DFT results

Q: What does r2SCAN+rVV10 give for the (10-10) facet of bismuth niobium telluride (Bi2Nb3Te5) in R3m, #160 (remark: may be polar)?
A: The surface energy γ is 1.04 J m-2.

Task: estimate the r²SCAN result for the (01-12) surface of Rb3KLi2Fe2F12 in R3m.
Answer: surface energy γ 0.33 J m-2

Q: What does r²SCAN give for the (0001) Tl2MgNiAl10F36 surface in P3m1, #156 (remark: may be polar)?
A: The surface energy γ is 0.96 J m-2.

In the lab, GaP (zinc-blende, F-43m) shows a surface energy of 1.9 J/m² ((110) face).
Q: What does r²SCAN give for the (10-10) 6H-GaP surface?
A: The surface energy γ is 1.00 J m-2.

Task: estimate the r2SCAN+rVV10 result for the (110) facet of sodium tin sulfide (Na2Sn2S3) in I213, #199 (remark: may be polar).
Answer: surface energy γ 0.53 J m-2

Task: estimate the r²SCAN result for the (11-1) surface of Sb2O2(SO4) in C2/c.
Answer: surface energy γ 0.18 J m-2

Q: What does r²SCAN give for the (110) marcasite-type OsTe2 surface?
A: The surface energy γ is 1.21 J m-2.

Task: estimate the r²SCAN result for the (014) Ta3Nb3V2Ir8Ge8 surface in Pmm2, #25 (remark: may be polar).
Answer: surface energy γ 2.12 J m-2

Q: What does r²SCAN give for the (101) facet of scandium platinum tin telluride (Sc2Pt2SnTe) in I-42d, #122?
A: The surface energy γ is 1.19 J m-2.

Task: estimate the r²SCAN result for the (010) OsIr2ZnGa2Ge2 surface in Pnn2, #34.
Answer: surface energy γ 1.89 J m-2

Q: What does r²SCAN give for the (10-10) surface of Cs3Hf3Ge3SbO16 in R3m (remark: perhaps lowered by a distortion)?
A: The surface energy γ is 0.87 J m-2.

Task: estimate the r²SCAN result for the (001) facet of zinc gallium aluminum oxide (ZnGaAlO4) in Imma, #74.
Answer: surface energy γ 1.54 J m-2

Task: estimate the r²SCAN result for the (110) facet of lanthanum gold telluride (La5AuTe4) in I4/mmm, #139.
Answer: surface energy γ 0.48 J m-2

Q: What does r²SCAN give for the (100) facet of aluminum tantalum oxide (AlTaO4) in I41md, #109?
A: The surface energy γ is 1.06 J m-2.

Task: estimate the r²SCAN result for the (110) facet of Fe-Co-Ni compound Fe2CoNi in Fm-3m, #225.
Answer: surface energy γ 2.12 J m-2

Task: estimate the r²SCAN result for the (105) facet of gallium germanide (GaGe2) in I41/amd, #141.
Answer: surface energy γ 0.71 J m-2

Task: estimate the r2SCAN+rVV10 result for the (21-31) NF3 surface in R3m, #160.
Answer: surface energy γ 0.08 J m-2

Q: What does r²SCAN give for the (10-1) facet of palladium gallium oxide (Pd2Ga2O7) in C2/m, #12?
A: The surface energy γ is 1.00 J m-2.

Task: estimate the r²SCAN result for the (107) facet of tantalum phosphide (TaP) in I41md, #109.
Answer: surface energy γ 2.64 J m-2

Q: What does r²SCAN give for the (11-24) Ca3SbBO3 surface in P63/mmc, #194?
A: The surface energy γ is 0.94 J m-2.

Task: estimate the r²SCAN result for the (120) facet of platinum boride (Pt2B) in Pnnm, #58.
Answer: surface energy γ 1.57 J m-2

Task: estimate the r²SCAN result for the (10-14) facet of lutetium indium oxide (LuInO3) in R-3, #148.
Answer: surface energy γ 1.50 J m-2

Q: What does r²SCAN give for the (112) facet of palladium gold oxide (Pd7Au2O10) in P-1, #2?
A: The surface energy γ is 1.07 J m-2.

Q: What does r²SCAN give for the (10-11) facet of manganese aluminum carbide (Mn2Al8C5) in R-3m, #166?
A: The surface energy γ is 1.32 J m-2.